DFT results

Within BEEF-vdW on rescaled rev-vdW-DF2 geometries, Nb in place of one Sc atom 4.9 Å below the Al/Sc-terminated Al3Sc(111) surface (remark: the same calculation in rev-vdW-DF2 missed its lab check on pure metals) is found to have a substitution energy of Nb for Sc relative to bulk Nb and bulk Sc of 0.47 eV. Within DFT (LDA), HfO2 (polar orthorhombic Pca2₁) doped with Sm on 6.25% of the cation sublattice and charge-balanced by vacancies on 1.56% of O sites (stress-free, one quasi-random Hf30Sm2O63 cell, uniform polarization reversal with the polar and spacer layers swapping roles) (remark: not checked against measurements) is found to have a reaction energy of polarization switching, E_final − E_initial, without dopant rearrangement of 21.9 meV per formula unit and a P_s = ΔP/2 along the c axis of 50.9 μC/cm2. Within hybrid DFT (HSE06), interstitial B in zinc-blende SiGe in F-43m (an ordered alloy, in its lowest form at each charge) (remark: not checked against measurements) is found to have an ε(+1/-1) − E_VBM at ΔV/V = -1.5% (hydrostatic) of 0.662 eV, an ε(+1/-1) − E_VBM at ΔV/V = +1.5% (hydrostatic) of 0.643 eV, a defect level (+1/-1) above E_v with -2% biaxial strain in the (001) plane, in the energetically preferred orientation of 0.524 eV, a defect level (+1/-1) above E_v with +2% biaxial strain in the (001) plane, in the energetically preferred orientation of 0.395 eV, a defect level E(+1/-1) − E_v in the most stable orientation, uniaxially stressed along [110] to -1% strain of 0.551 eV and a defect level E(+1/-1) − E_v in the most stable orientation, uniaxially stressed along [110] to +1% strain of 0.542 eV. The point defect Au_i in sapphire (aluminium oxide) (net spin 0 μB at charge +3 and 1 μB at charge +2, in a metastable form at charge +2) was studied in hybrid DFT (HSE06) (remark: the same atoms are lower as another defect), where its transition level ε(+2/+3) measured from the VBM equals 2.05 eV and its transition level ε(+2/+3) measured down from the CBM equals 6.06 eV. A Si dangling bond (backed by three Si, a centre of the Pb family) near the interface of SiO2/Si(110) (model 2) (1.2 Å into the Si from interface 1) was studied in hybrid DFT (HSE06) (remark: one site in one model; this method failed its lab check), where its +1/0 trap level above the silicon valence band edge equals 0.09 eV, its depth of the (+1/0) transition level below the Si conduction band edge equals 1.04 eV, its Fermi level above the amorphous SiO2 VBM at which charge states +1 and 0 have equal formation energy equals 3.71 eV, its energy from the +1/0 transition level up to the amorphous SiO2 CBM equals 3.76 eV, its 0/-1 trap level above the silicon valence band edge equals 1.00 eV and its depth of the (0/-1) transition level below the Si conduction band edge equals 0.13 eV. A Cl atom (bonded to 3 Ru of the surface; one of 2 alike) of the adsorbed product of the step SiH2Cl* → SiH2* + Cl* (earlier: SiH2Cl2 dissociates at its bond to Cl) on Ru(0001) (clean surface) (coverage 0.99 per nm²) was studied in r²SCAN on r²SCAN+rVV10 geometries (remark: two H had left the Si atom beforehand, which the equation doesn't show; the product may have lower forms), where its ground-state Bader charge of Cl equals -0.46 e, its Bader charge on Cl in the core-hole state, including the charge of the hole equals -0.02 e, its core-hole-induced increase in the adsorbate's Bader electron count (overestimates CT) equals 0.63 and its CLS_max − CLS_min for Cl 2p3/2 over like atoms (initial state) equals 0.07 eV. An In atom (neighbours O at 2.05, 2.07, 2.13, 2.30, 2.39 and 2.51 Å; nearest metal Zn at 2.94 Å; 2.57 Å from the defect) at an O vacancy (charge +2; the missing O was bonded to 3 In; nearest metals In at 2.3 Å, In at 2.6 Å, In at 2.7 Å, Ga at 2.8 Å and Ga at 3.1 Å) in InGaZnO4 (amorphous, quench rate = 3 K/ps) was studied in HSE06 on r²SCAN geometries (remark: such values missed their lab check, which had only other elements; a learned potential made the glass; the sign means little, as η is near 1), where its ¹¹⁵In C_Q equals 374 MHz and its quadrupolar asymmetry equals 0.95. monoclinic Hf0.5Zr0.5O2, space group P21/c, doped with nickel (9.38% of cation sites) and containing 4.69% compensating oxygen vacancies (stress-free, one quasi-random Zr15Hf14Ni3O61 cell) was studied in DFT (LDA) (remark: not checked against measurements), where its short lattice constant of the pseudocubic cell equals 5.076 Å, its intermediate edge length of the pseudocubic cell equals 5.115 Å and its longest edge of the pseudocubic cell equals 5.243 Å. the transition state (TS) of the reaction SiCl3(CH2CH2CH3)(g) + Si(OOH)(OSiH3)3(g) → Si(OSiH3)3(OOSiCl2(CH2CH2CH3))(g) + HCl(g) (singlet path; second reactant: a molecular model of a hydroperoxide; surface modeled: silica) was studied in ωB97X-D3(BJ), where its length of the forming H–Cl bond equals 1.77 Å and its H–Cl Mayer bond order (forming bond) equals 0.31. Within rev-vdW-DF2 on r²SCAN+rVV10 geometries, one N2 molecule in organosilicate glass (SiCOH) with one methyl group to three Si (modelled as Si30C10O55H30) (at one cell's bottleneck, centred 1.34 Å from the nearest atom of the undisturbed glass, closest contact N to H 2.47 Å) (remark: not checked against measurements; the glass is a bond-switching model; a structure isn't fully relaxed) is found to have an overall diffusion barrier along the optimal minimum-energy path (MEP) through the glass, referenced to the lowest-energy site of 0.92 eV. Within a collision-limit estimate on r²SCAN-D4//PBE0-D3(BJ), the gas-phase reaction Ga(GeH3)Cl2 → GaCl2 + GeH3 (remark: not checked against measurements) is found to have a log10 of an upper bound on the high-pressure rate constant in s⁻¹ at 200 °C of -11.3, a log10 of an upper bound on the high-pressure rate constant in s⁻¹ at 300 °C of -6.2 and a log10 of an upper bound on the high-pressure rate constant in s⁻¹ at 400 °C of -2.7. Within HSE06-D3(BJ)//r²SCAN+rVV10, the reaction AsH2C(CH3)3(g) → AsHC(CH3)3* + H* (dissociative adsorption) at the two atoms of one dimer (bare Si and bare Si) on otherwise Cl-covered Si(001)-2×1 (2.36 nm² cell) (remark: its k-points omit Γ, so the gap may be too wide) is found to have a calculated thin-slab band gap with surface states for the starting surface of 1.56 eV, an energy of the slab's highest occupied state with respect to vacuum prior to reaction of -6.31 eV, a slab ε_LUMO referenced to the vacuum level (before reaction) of -4.75 eV, a calculated E_LUMO − E_HOMO of the thin slab in the TS configuration (surface states counted) of 1.67 eV and a calculated thin-slab E_g including surface states in the adsorbed-product state of 2.28 eV. hydrolysis of the Ge–Si bond in the SiGe cluster model Ge(SiH3)2(OH)-SiH3 by H2O in aqueous solution (3 further explicit waters, in pure water, an alternative to the lowest path found, direct path with no adduct) was studied in PBE0-D3(BJ)/SMD//B3LYP-D4 (remark: this method missed its lab check; ωB97M-V's barriers for Ge and SiGe are far above those from measured etch rates), where its ΔG‡ at 25 °C (maximum rise in G from the reactants or any prior minimum) equals 160.7 kJ/mol. Within transition-state theory on rev-vdW-DF2//r²SCAN+rVV10, the reaction SiHCl3(g) → SiHCl2* + Cl* (dissociative adsorption) at the two atoms of one dimer (bare Si and bare Si) on otherwise hydrogen-terminated silicon (001)-(2×1) with one tin atom just below the adsorption site (2.36 nm² cell) (remark: r2SCAN+rVV10 missed its lab check on barriers) is found to have a log10 k (s⁻¹) for barrier crossing from the adsorbed state, 800 °C of 10.8 and a log10 k (s⁻¹) for barrier crossing from the adsorbed state, 1000 °C of 11.0. Within ωB97M-V//ωB97X-D3(BJ), the gas-phase dissociative ionization e⁻ + Ge(allyl)Cl3 → Ge(allyl)Cl2 + Cl⁺ + 2 e⁻ (remark: not checked against measurements) is found to have a minimum energy thermochemically required for the reaction at 0 K of 16.95 eV. Within transition-state theory on CCSD(T)//PBE0-D3(BJ), the gas-phase reaction V(OMe)4 + NH3 → V(NH2)(OMe)3 + MeOH (remark: not checked against measurements; the barrier from the reactants' complex may be much higher) is found to have a log10 of the effective first-order rate constant in s⁻¹ for 100 Pa of coreactant at 200 °C of -3.7, a log10 of the effective first-order rate constant in s⁻¹ for 100 Pa of coreactant at 300 °C of -2.6 and a log10 of the effective first-order rate constant in s⁻¹ for 100 Pa of coreactant at 400 °C of -1.8. Atomic F_ads on the (110) face of molybdenum (Mo) in Im-3m (unreconstructed, with the step along [1-11], on the vicinal (5 4 -1) surface with terraces 11.5 Å wide, one F per 8.1 Å of step, with F in the terrace's middle, bonded to 3 Mo of the terrace) was studied in DFT-PBEsol (remark: converged only to about 0.04 eV), where its change in work function (Φ − Φ_clean) equals -0.02 eV. An In atom (bonded to 7 O at 2.13 to 2.40 Å) in amorphous In-Ga-Zn-O (In:Ga:Zn = 2:1:2) (defect-free, quenched sample 1) was studied in DFT (r2SCAN) (remark: such values missed their lab check, which had only other elements; a learned potential made the glass), where its ¹¹⁵In C_Q equals -197 MHz and its quadrupolar asymmetry equals 0.55. Within ωB97X-D3(BJ), the gas-phase ligand-exchange reaction B(CH3)3 + Zn(C2H5)2 → B(CH2CH3)(CH3)2 + Zn(C2H5)(CH3) is found to have an entropy change at 298 K and 1 bar from the separated reactants to the singlet activated complex of step 1 of 2 of -202.0 J/(mol K) and a ΔE_ZPE (separated reactants → transition state of singlet step 1 of 2) of 10.0 kJ/mol. A C atom (bonded to 2 H, N and C) of gaseous N,N-dimethylpropylamine (NMe2Pr) (isolated molecule) was studied in r²SCAN ΔSCF on r²SCAN+rVV10 geometries, where its C 1s CEBE (vs. vacuum, calibrated to one measured line) equals 291.04 eV, its C 1s XPS peak shift in binding energy, referenced to C with 4 bonded H neighbours in CH4 vapour equals 0.20 eV, its initial-state contribution to the C 1s core-level shift relative to C bonded to 4 H in gas-phase CH4 equals 1.07 eV and its final-state component ΔE_final of the C 1s shift from C bonded to 4 H in CH4 gas equals -0.87 eV. Within (RPA+rSE)@PBEsol//r²SCAN+rVV10, the reaction NH2(surface) + HCl(g) → Cl(surface) + NH3(g) on AlN(10-10), with one NH2 on each top Al and one H on each top N, after replacing 1.1 NH2 per nm² by Cl (0.93 nm² cell) (remark: not checked against measurements) is found to have an integral reaction energy at this coverage, averaged from zero coverage of -1.01 eV. gaseous RhO(OH)2 (name: dihydroxooxorhodium) was studied in r²SCAN-D4//ωB97X-D3(BJ) (remark: not checked against measurements; a ground state's spin is unsure), where its IE_ad equals 9.76 eV, its adiabatic electron affinity EA_ad equals 1.77 eV and its anion VDE equals 1.88 eV. [MoO3(C2H4O2)]2− in water (distorted trigonal bipyramidal, singlet, ligand bound by 2 alcohol O; ligand, in any protonation state: ethylene glycol) was studied in B3LYP-D4/C-PCM with no outer waters, where its zero-point vibrational energy equals 188.1 kJ/mol and its CN(Mo) equals 5. Within r²SCAN+rVV10, one Ar atom in non-crystalline sp² BN (at one cell's bottleneck, centred 2.09 Å from the nearest atom of the undisturbed glass, closest contact Ar to B 2.32 Å) (remark: not checked against measurements; the glass is a bond-switching model; bonds of the glass change; counted from a lower form of the glass; one of the path's saddles is unconfirmed, so the barrier may be too low) is found to have a bottleneck energy of the easiest permeation path through the glass, relative to the permeant in vacuum of 4.34 eV, an overall diffusion barrier along the optimal minimum-energy path (MEP) through the glass, referenced to the lowest-energy site of 4.62 eV and a zero-point vibrational energy correction to the permeation barrier height of 0.04 eV.